crystal; space group; case; method; remark; result
Fe-Pd-Zn compound FePd6Zn5; C2/m; (100) surface, 6.5 Å thick film; r2SCAN; -; magnetic moment 0.31 μB per atom
Ca5As4P4; C2/m; neutral Ca vacancy (site 2 of 3), 26-atom cell; HSE06; -; "theoretical maximum bandgap in the neighbourhood of the Fermi energy 0.889 eV; net magnetic moment of the simulation cell (spin only) 2 Bohr magnetons; largest on-site spin moment 0.224 Bohr magnetons"
Ba4SbBr5; C2/m; -; PET-MAD-S 1.6 (machine-learned potential); without LO-TO splitting; top zone-centre optical mode 130 cm^-1
ordered Cd0.25Zn0.75Te (11-20) surface; R3m; 10.9 Å thick film; r2SCAN; -; ionisation energy 5.45 eV
Ru-Cu-Zn compound RuCu3Zn4; P4/mmm; neutral ruthenium on the zinc site (RuZn), supercell size: 32 atoms; HISS; -; DOS within ~0.4 eV of EF 0.260 states/eV per atom
Ca-Sc-Pt-Ga compound CaScPt2Ga2; P-3m1; (11-20) surface, 8.7 Å thick film; PBEsol; -; theoretical electronic band gap 0.00 eV
YRhZn; P-62m; (10-10) surface, 18.3 Å film; MACE-MPA-0 (machine-learned potential); -; surface energy σ 1.22 J/m^2
TiNb2CN2; I4/mmm; (110) surface, 4.3 Å film; rev-vdW-DF2; doubtful; DOS within ~0.2 eV of EF 0.537 states/eV per atom
NaMgCuF6; P312; -; r2SCAN+rVV10; -; magnetic moment 0.22 μB per atom
cobalt iridium platinum silicide Co3IrPt4Si4; I-42m; -; SevenNet-l3i5 (machine-learned potential); -; "isotropic shear modulus μ (Hill approximation) 43.19 GPa; polycrystalline Young's modulus (Hill) 121.6 GPa; highest Γ-point phonon frequency of the simulation cell 433.8 cm^-1; alloy formation enthalpy from the P4/nmm parent compounds CoPtSi and IrPtSi -4.415 meV atom⁻¹; Hill-averaged Poisson ratio 0.408; polycrystalline longitudinal elastic wave velocity vl 4.608 km/s"
V-Mo compound V6Mo; C2/m; (100) surface, 8.9 Å thick film; LDA; -; work function Φ 4.24 eV
uranium iridium silicide UIrSi; Pnma; neutral helium interstitial (He_i), supercell size: 24 atoms; r2SCAN; -; "DOS within ~0.4 eV of EF 0.937 states/eV per atom; near-EF spin polarization 36.59 %; net magnetic moment of the simulation cell (spin only) 14.02 Bohr magnetons; largest on-site spin moment 1.925 Bohr magnetons"
iron gallium germanide Fe4GaGe3; R3; neutral vacant gallium site (VGa), supercell size: 32 atoms; PBEsol; -; "mean outward displacement of first-shell atoms from the defect site -0.045 angstrom; greatest distance moved by any host atom 0.126 angstrom"
MoVTe4; Cm; sheet, 3 layers; vdW-DF2; -; DOS within ~0.2 eV of EF 0.513 states/eV per atom
ordered Ba0.5Sr0.5GaAl; P4mm; neutral vacant gallium site (VGa) (site 1 of 2), 24-atom cell, μi = μi(pure element); HSE06; doubtful: it includes the strain energy of another functional's geometry; defect formation enthalpy ΔHf 2.13 eV
Pd-In compound PdIn2; I4/mcm; neutral palladium interstitial (Pd_i), supercell size: 24 atoms, chemical potential limit: In-rich; MS1; doubtful: it includes the strain energy of another functional's geometry; defect formation enthalpy ΔHf 1.66 eV